Simulation summary

Compound & Symmetry & System & Method & Remark & Result \\
\hline
the aqueous cleavage of the Si-O bond of Si(OH)3-OSi(OH)F2 (a cluster model of SiO2) by water (helped by H3PO4) & - & 3 further explicit waters, etchant at 1 mol/L, associative path & B3LYP-D4/C-PCM & this method missed its lab check & Gibbs energy rise at 25 °C (between the two points that set ωB97M-V's barrier) 87.9 kJ/mol \\
surface-bound SiCl₂I₂ on silicon-terminated tetragonal WSi₂(112) & - & - & rev-vdW-DF2 & this method missed its lab check on binding energies; an adsorbate has partly split & harmonic free energy of adsorption at 10 Pa (200 °C) -0.45 eV; harmonic free energy of adsorption at 10 Pa (300 °C) -0.21 eV; harmonic free energy of adsorption at 10 Pa (400 °C) 0.03 eV \\
H₂ on mixed F/NH-terminated β-Si₃N₄(0001), 6.0 F and 6.0 NH per nm² & - & adsorbed as the whole molecule, 0.67 per square nanometre & ωB97M-V//r2SCAN+rVV10 & not checked against measurements & adsorption energy (negative if bound) -0.09 eV \\
adsorbate-free monoclinic ZrO₂(-111) surface & - & ordered monolayer of the carboxylic acid C7H6O2 (R-COOH → RCOO* + H*, R = phenyl, H* on a surface anion), molecules packed at 4.51 per nm², 2 to a cell & rev-vdW-DF2 & this kind of calculation missed its lab check; such changes were mostly too negative & change in work function on coating (the step in the vacuum level, with no band bending) -1.84 eV \\
quartz-type GeO₂ & - & point defect Va(O), net charge 0 e & r²SCAN & the vacancy's electrons may be shared out unevenly & Bader charge of O (one atom 2.9 Å from the defect's centre) -1.26 e; Bader charge of O (one atom 3.0 Å from the defect's centre) -1.27 e; Bader charge of O (mean over 2 atoms 3.2 Å from the defect's centre) -1.27 e; Bader charge of Ge (one atom 3.3 Å from the defect's centre) 2.53 e; Bader charge of O (one atom 3.5 Å from the defect's centre) -1.27 e; Bader charge of Ge (one atom 3.5 Å from the defect's centre) 2.51 e \\
single N dopant replacing a host atom 4.4 Å under the Mo(110) surface & - & optimized geometry has N off its nominal site & rev-vdW-DF2 & - & height of N above the clean surface's top atoms -5.31 Å; displacement of N from the lattice site 1.29 Å; distance from N to the nearest Mo 2.05 Å; Bader charge of N -1.30 e; largest displacement of a host atom 0.19 Å \\
bare Ru(0001) slab & - & Ru atom (bonded to 7 C, and to 3 Ru of the surface) of intact adsorbed tricarbonyl(2,3-dimethylbutadiene)ruthenium, coverage = 0.99/nm2 & PBEsol ΔSCF on r2SCAN+rVV10 geometries & not checked against measurements; at best metastable, as a reacted form is lower; less sure for a transition metal in a compound & core-level Ru 3d5/2 binding-energy shift (relative to Ru bonded to 7 C in gaseous Ru(dmbd)(CO)3, after adding the adsorbate-free surface's work function) -1.54 eV \\
SiClF3 adsorbed on Si-terminated Mo3Si(110) & - & - & r2SCAN+rVV10//rev-vdW-DF2 & the same calculation in rev-vdW-DF2 missed its lab check on binding energies & harmonic free energy of adsorption at 10 Pa (200 °C) 0.83 eV; harmonic free energy of adsorption at 10 Pa (300 °C) 1.05 eV; harmonic free energy of adsorption at 10 Pa (400 °C) 1.28 eV \\
gas-phase dissociative electron attachment e⁻ + Si(NMe2)3(NEtMe) → Si(NMe2)3⁻ + NEtMe & - & - & B2GP-PLYP-D3(BJ)//ωB97X-D3(BJ) & not checked against measurements & thermochemical threshold energy at 0 K 3.27 eV \\
Zr₂Al₄C₅ & R-3m, rhombohedral & r2SCAN-relaxed structure & HSE06 + Boltzmann transport with a constant relaxation time & the same calculation in r2SCAN missed its lab check on Hall coefficients for a constant mean free path; so anisotropic that a polycrystal's value can lie far from the mean & ordinary weak-field Hall coefficient at 295 K (negative if electron-like) (field along a) 7.14 ×10⁻¹⁰ m³/C; ordinary weak-field Hall coefficient at 295 K (negative if electron-like) (field along c) -14.4 ×10⁻¹⁰ m³/C; ordinary weak-field Hall coefficient at 295 K (negative if electron-like) (averaged over directions) -0.048 ×10⁻¹⁰ m³/C \\
hydroxylated α-quartz SiO₂(0001) surface with a geminal silanol density of 9.7 OH/nm² & - & etch step (*O)2Si(OH)2 + HF(g) + HF(g) → (*O)SiF(OH)2 + *OH + HF(g) (HF breaking the Si-O back bond, with a second HF as the proton's relay), surface unit cell of 1.44 nm² & rev-vdW-DF2//r2SCAN+rVV10 & r2SCAN+rVV10 missed its lab check on barriers; a higher saddle may lie on the way; a lower path may exist; the saddle covers only a later part of the step; the saddle covers only part of the step & reverse barrier (from the adsorbed products) 0.57 eV \\
breaking of the Al-O bond in [Al(OH)₃-OSi(OH)₃]⁻ (a model cluster for aluminum silicate) by HF in aqueous solution & - & pathway with the entering group first bound to the metal, at 1 M etchant with 3 more explicit waters & PBE0-D3(BJ)/SMD//B3LYP-D4 & this method missed its lab check; the change with temperature is unreliable; the metal has fewer neighbors than in many solids, so may react far more easily than its film; the metal may hold too few waters; ωB97M-V's barriers on metals are below measured ones; forms with a further bridge, which can be much lower, were left out & log10 of the Eyring rate per bond in s⁻¹ (80 °C, 1 mol/L of etchant) 3.0 \\
ferroelectric LiNbO₃ & - & point defect Si(Li) & r²SCAN & - & unpaired electrons (charge +3) 0.0; unpaired electrons (charge +2) 1 \\
NiAl & Pm-3m, cubic & [100] tensile deformation with full transverse and shear relaxation & r²SCAN & past the first instability in r2SCAN & true tensile stress (at 55% tensile strain) 43.7 GPa; true tensile stress (at 57.5% tensile strain) 44.3 GPa; true tensile stress (at 60% tensile strain) 44.6 GPa; true tensile stress (at 62.5% tensile strain) 44.6 GPa; true tensile stress (at 65% tensile strain) 44.1 GPa; true tensile stress (at 67.5% tensile strain) 43.5 GPa \\
Si₂N₂O & Cmc2₁, orthorhombic & Va(O)–Va(Si), charge 0, spin 1, about C1 symmetry, nucleus: Si with 1 O at 1.63 Å and 3 N at 1.69 to 1.74 Å, 1.69 Å from the atom with the most spin, the higher in isotropic coupling's size of 2 such & PBEsol on HSE06 geometries & the ground state is unsure; the isotropic part lacks core polarization & isotropic ²⁹Si hyperfine coupling a 11.7 MHz; axial ²⁹Si hyperfine coupling b (A∥ = a + 2b) -0.99 MHz \\
ZrNiGa & P-62m, hexagonal & r2SCAN-relaxed structure & LAK & - & mean Fermi velocity 4.50 ×10⁵ m/s \\
reaction dmap* + H2O* → Hdmap* + OH* on Ni(111) & - & Hdmap: 1-dimethylamino-2-propanol, dmap: 1-dimethylamino-2-propoxide & r2SCAN+rVV10//rev-vdW-DF2 & not checked against measurements & reaction energy (each species adsorbed separately) 0.50 eV \\
gas-phase dissociation GeCl3(dmp) → GeCl3 + dmp & - & dmp: 3-dimethylaminopropyl & r2SCAN-D4//ωB97X-D3(BJ) & not checked against measurements & bond dissociation energy at 0 K 3.07 eV \\
O interstitial in an electrode/dielectric/electrode stack of (001)-oriented monoclinic HfO₂ between Ti₃AlC(001) & - & 1.9 Å from the outermost electrode layer at interface 1, areal density 7.5×10¹³ cm⁻² & r²SCAN & one site in one model; not checked against measurements & formation energy at the electrode's Fermi level (against O2 molecules) -5.59 eV \\
Si(001)-(2×1) with all other surface sites capped by H & - & reaction GeH4(g) → GeH3* + H* (dissociative adsorption) at the two atoms of one dimer (bare Ge and bare Ge), surface cell area 2.36 nm² & rev-vdW-DF2//r2SCAN+rVV10 & not checked against measurements & adsorption energy before reaction (negative if bound) -0.30 eV; reaction energy (from the separated reactants to the product) -1.64 eV \\
Mg segregant at the N-terminated Cu(111)/TiN(111) coincidence interface & - & area per solute 0.66 nm², supercell with 4:3 surface cells, rotation angle 30°, in-plane strains in TiN of -2.4% and -2.4% & r²SCAN & not checked against measurements; an idealized interface, with no sites tried inside the TiN; the two sides sheared, so it depends on the coverage & free-surface segregation energy from a substitutional site in bulk Cu (negative if bound) (solute on the TiN fracture surface) -2.76 eV \\
isolated slab of 2 cation layers cleaved from bulk Fm-3m fluorite CeO₂ parallel to (100) & - & clean slab & r2SCAN+rVV10 & not checked against measurements; it may have no barrier to the lower form; only metastable & surface energy (mean of both faces) 1.97 J/m2; energy relative to the bulk cubic (fluorite, Fm-3m) phase 1811.9 meV per cation; energy above the lowest structure found for this film 235 meV per cation; magnitude of the difference between its faces' vacuum levels 0.04 eV \\
polar orthorhombic (Pca21) Hf0.5Zr0.5O2 with Al on 3.12% of the cation sites and F on 1.56% of the anion sites & - & stress-free, one quasi-random Zr16Hf15AlO63F cell, uniform polarization reversal with oxygen crossing the cation planes, through Pbcm & r²SCAN & the same calculation in r2SCAN+rVV10 missed its lab check; real films switch at far lower fields & intrinsic coercive field from the path's steepest slope (forward) 14.4 MV/cm; intrinsic coercive field from the path's steepest slope (backward) 14.4 MV/cm \\
wurtzite AlN with Ca on 8.33% of the cation sites and V on 4.17% of the cation sites & - & stress-free, one quasi-random Al42Ca4V2N48 cell, uniform polarization reversal through the layered hexagonal structure & LDA & the same calculation in r2SCAN+rVV10 missed its lab check; real films switch at far lower fields & intrinsic coercive field from the path's steepest slope (forward) 21.7 MV/cm; intrinsic coercive field from the path's steepest slope (backward) 21.6 MV/cm \\
Si on the Al site at the 180° domain boundary on the (21-30) plane in wurtzite AlN & - & charge state +1, one defect per 83 Å² of an IDB* kinked every 2½ cells, wall step displacing the kinks, +4% biaxial strain perpendicular to the polarization & r2SCAN on r2SCAN+rVV10 geometries & not checked against measurements & barrier for the same area of wall without the defect 0.678 eV \\
wurtzite AlN with Mg on 8.33% of the cation sites and Si on 8.33% of the cation sites & - & (0001) film at -2% biaxial strain, one quasi-random Al40Mg4Si4N48 cell & r2SCAN+rVV10 & - & density 3.349 g/cm³; effective polar phonon frequency (perpendicular to c) 697 cm-1; effective polar phonon frequency (along c) 640 cm-1 \\
the reaction SiIOH* → OH* + SiI* on Ru/Si-terminated CsCl-type RuSi(110) & - & - & optB88-vdW//rev-vdW-DF2 & not checked against measurements & reaction energy (each species adsorbed separately) 0.64 eV \\
hydroxylated alpha-phase Al₂O₃ (0001) with 15.3 × 10¹⁴ bridging OH groups per cm² & - & surface O atom (bonded to H and 2 Al, and to Al of the adsorbate; donating 2 H bonds to O; 0.1 Å above the adsorbate-free surface's top heavy atom) beside the adsorbed product of the step O-AlMe2* + O3 → O-AlMe(OOOMe)* (earlier: AlMe3 monomer binds at O-H and loses Me as CH4), coverage = 0.73/nm2 & PBEsol ΔSCF on r2SCAN+rVV10 geometries & its lab check passed, but had no case like this; the product may have lower forms & core-level O 1s binding energy (from the vacuum level of the adsorbate-free surface, calibrated to one measured line) 536.21 eV; core-level O 1s binding-energy shift (relative to the substrate's own line) 1.87 eV \\
cleavage of the Si–O bond by HF in water for the Si(OH)₃-OSiH₃ cluster model of SiO₂ & - & plus 3 explicit H2O, etchant conc. 1 M, proceeding associatively & PBE0-D3(BJ)/SMD//B3LYP-D4 & this method missed its lab check & Gibbs energy of the reactant complex relative to the separated reactants (25 °C) 12.3 kJ/mol; Gibbs energy of the first transition state relative to the separated reactants (Si-F forms and 2 H transfers, 25 °C) 58.3 kJ/mol; Gibbs energy of the first intermediate relative to the separated reactants (adduct, 25 °C) 35.3 kJ/mol; Gibbs energy of the second intermediate relative to the separated reactants (adduct, 25 °C) 44.3 kJ/mol; Gibbs energy of the product complex relative to the separated reactants (25 °C) 10.1 kJ/mol \\
gas-phase reaction [GaEt]2 → 2 GaEt & - & - & PBE0-D3(BJ) & - & dissociation enthalpy at 298 K 55.7 kJ/mol; reaction entropy at 298 K and 1 bar 156 J/(mol K) \\
fully strained (unrelaxed in-plane) epitaxial Ni layer on Ir(110) & - & - & rev-vdW-DF2 & the same calculation in r2SCAN+rVV10 missed its lab check on wetting; two layers have merged into one denser, buckled layer & energy per atom to add monolayer 3 from the unstrained bulk metal 0.09 eV \\
gas-phase dissociative ionization e⁻ + SnMe4 → SnMe3⁺ + CH3 + 2 e⁻ & - & - & CCSD(T)//ωB97X-D3(BJ) & not checked against measurements & thermochemical threshold energy at 0 K 9.38 eV \\